DFT results

crystal, system, theory, remark, shortest Mo–Mo bond length [Å], longest Mo–Mo bond [Å], substrate–adsorbate bond distance d(Mo–Cl) [Å]
bare Mo(110), "surface Mo atom (bonded to 10 Mo, and to Cl of the adsorbate; 0.1 Å above the adsorbate-free surface's top heavy atom; one of 5 alike) beside the adsorbed product of the step TaCl5 → TaCl4* + Cl*, coverage 0.89 per nm²", r2SCAN+rVV10, the product may have lower forms, 2.63, 3.18, 2.74